When the initial uptake of trimethylaluminium after the inhibitor bis(dimethylamino)dimethylsilane (100 Pa; a layer with a one-molecule gap in each cell wherever it stays) on bare Cu(111) surface relative to amorphous SiO2 with 4.1 OH nm⁻² (precursor at 10 Pa) is calculated with transition-state theory on rev-vdW-DF2//r2SCAN+rVV10 (no better than guessing on published processes) (remark: this method missed its lab check on sticking probabilities; first steps on ideal surfaces, not a film's selectivity; one patch of a glass that a learned potential made; the limits are for a further step that takes 1 s or no time; the slab has a lower form; this approach missed its lab check on selectivity; uptake on Cu(111) may be too high; uptake on SiO2 may be too high), the lower limit of log10 of the uptake rate on Cu(111) over that on SiO2 (150 °C) is -5.8, the lower limit of log10 of the uptake rate on Cu(111) over that on SiO2 (250 °C) is -4.7, the upper limit of log10 of the uptake rate on Cu(111) over that on SiO2 (150 °C) is 1.8 and the upper limit of log10 of the uptake rate on Cu(111) over that on SiO2 (250 °C) is 2.2.